First-principles data

formula; symmetry; method; Stokes shift of Eu²⁺ [eV]
Sr5P3O12Cl; P6_3/m; r2SCAN+U ΔSCF; 0.28